DFT results

[ωB97M-V//ωB97X-D3(BJ)] gaseous Hf(NHtBu)(OMe)3, name: (tert-butylamido)trimethoxohafnium: N 2p share of the orbital emptied by vertical ionization = 73 %, C 2p share of the orbital emptied by vertical ionization = 9 %, Hf 5d share of the orbital emptied by vertical ionization = 6 %, O 2p share of the orbital emptied by vertical ionization = 6 %, root-mean-square radius of the orbital emptied by vertical ionization = 1.6 Å
[ωB97M-V//ωB97X-D3(BJ)] gaseous Pd(NH2)(hfac), name: amido(hexafluoroacetylacetonato)palladium: N 2p share of the orbital emptied by vertical ionization = 58 %, Pd 4d share of the orbital emptied by vertical ionization = 28 %, O 2p share of the orbital emptied by vertical ionization = 5 %, N 2s share of the orbital emptied by vertical ionization = 4 %, root-mean-square radius of the orbital emptied by vertical ionization = 1.6 Å
[ωB97M-V//ωB97X-D3(BJ)] gaseous Ga(NH2)(NHtBu)2, name: amidobis(tert-butylamido)gallium: N 2p share of the orbital emptied by vertical ionization = 83 %, C 2p share of the orbital emptied by vertical ionization = 10 %, root-mean-square radius of the orbital emptied by vertical ionization = 2.0 Å
[ωB97M-V//ωB97X-D3(BJ)] gaseous SbMe2(NEt2), name: (diethylamido)dimethylantimony: N 2p share of the orbital emptied by vertical ionization = 71 %, C 2p share of the orbital emptied by vertical ionization = 16 %, H 1s share of the orbital emptied by vertical ionization = 8 %, root-mean-square radius of the orbital emptied by vertical ionization = 1.7 Å